Q: What does PBE give for niobia (Nb$_2$O$_5$) [No. 59] (ε$_{biax}$ = -1.2% in the (001) plane)?
A: The mean in-plane stress σ$_∥$ (positive = tensile) is -4.692 GPa.

Task: estimate the PBEsol result for iron digermanide (FeGe$_2$) [No. 69] (ε$_{biax}$ = -2% in the (110) plane).
Answer: mean in-plane stress σ$_∥$ (positive = tensile) -7.473 GPa

Task: estimate the PBE result for Ni$_2$Ag$_3$Cu$_2$Ga [No. 47] (ε$_{biax}$ = -1% in the (001) plane) (remark: doubtful).
Answer: mean in-plane stress σ$_∥$ (positive = tensile) -0.858 GPa

Q: What does r2SCAN+rVV10 give for Ge$_2$Ga$_2$Te$_5$ [No. 164] (ε$_{biax}$ = -2.4% in the (0001) plane)?
A: The mean in-plane stress σ$_∥$ (positive = tensile) is -2.668 GPa.

Task: estimate the PBE result for ordered Ge$_{0.5}$Si$_{2.5}$N$_4$ [No. 6] (ε$_{biax}$ = -3% in the (001) plane).
Answer: mean in-plane stress σ$_∥$ (positive = tensile) -13.98 GPa

Q: What does PBE give for Au$_2$Cu$_2$In$_3$Sn [No. 25] (ε$_{biax}$ = -2% in the (010) plane)?
A: The mean in-plane stress σ$_∥$ (positive = tensile) is -0.537 GPa.

Task: estimate the LDA result for SnGeSe4 [P2/m] (-1.5% biaxial strain in the (100) plane).
Answer: mean in-plane stress σ$_∥$ (positive = tensile) -1.669 GPa

Q: What does PBEsol give for Si$_3$As$_4$ [No. 159] (ε$_{biax}$ = -3.6% in the (0001) plane)?
A: The mean in-plane stress σ$_∥$ (positive = tensile) is -3.670 GPa.

Q: What does PBEsol give for Cs6AuCuO2 [P-6m2] (-1% biaxial strain in the (0001) plane) (remark: doubtful)?
A: The mean in-plane stress σ$_∥$ (positive = tensile) is -0.252 GPa.

Q: What does PBEsol give for ordered Mo$_{0.5}$W$_{0.5}$O$_3$ [No. 99] (ε$_{biax}$ = +1.2% in the (110) plane)?
A: The mean in-plane stress σ$_∥$ (positive = tensile) is 4.329 GPa.

Q: What does PBEsol give for Cu3PS4 [Pm] (+1.6% biaxial strain in the (001) plane) (remark: doubtful)?
A: The mean in-plane stress σ$_∥$ (positive = tensile) is 2.684 GPa.

Task: estimate the r2SCAN result for YAl$_3$O$_6$ [No. 12] (ε$_{biax}$ = -2.4% in the (001) plane).
Answer: mean in-plane stress σ$_∥$ (positive = tensile) -9.149 GPa